DFT results

When LuO9Ru3 [P2_1/m] is calculated with r²SCAN, the slope of E_g versus pressure is 3.0 meV/GPa, the calculated band gap volume deformation potential is -0.49 eV, the calculated rate of change of the minimum vertical gap with the natural logarithm of volume is -0.81 eV, the normalized volume derivative of the magnetic moment, (V/M)(dM/dV) is 0.43 and the bulk modulus of elasticity is 163 GPa.

When AlC2SSc4 [P-6m2] is calculated with r²SCAN, the R at λ = 450 nm is 36 %, the R at λ = 550 nm is 40 %, the R at λ = 633 nm is 42 % and the R at λ = 650 nm is 42 %.

We ran r²SCAN+rVV10 shifted to the HSE06 gap on Cs2S2SeSn [C2/m] and found that its refractive index at 589 nm for light polarized along b is 2.00, its principal refractive index at 589 nm (axis close to the bc-plane normal) is 2.12 and its refractive index n for 589 nm light polarised at 9° to the c axis is 2.20.

When CoCu2Sc4Zn [R-3m] is calculated with r²SCAN, the hyperbolic bandwidth is 0.00 eV and the mean imaginary part of the interband dielectric function from 800 to 2500 nm is 29.

When TiMn3P2 [C2/m] is calculated with r²SCAN, the maximum ρλ over the transport axes is 38.5 ×10⁻¹⁶ Ω m² and the current spin polarisation P is 8 %.

When La4RuZn [F-43m] is calculated with r²SCAN, the La 5d electron count per atom (filled states) is 2.3, the DOS-weighted average of E − E_F over occupied La 5d states is -1.43 eV, the La 4f electron count per atom (filled states) is 0.2, the DOS-weighted average of E − E_F over occupied La 4f states is -1.31 eV, the Ru 4d electron count per atom (filled states) is 7.3 and the DOS-weighted average of E − E_F over occupied Ru 4d states is -2.14 eV.

We ran r²SCAN on AlPdPtY [P6_3mc] and found that its E_f is -1.14 eV per atom.

We ran HSE06 on Rb3GdF6 [C2/m] and found that its calculated E_g^dir is 7.84 eV.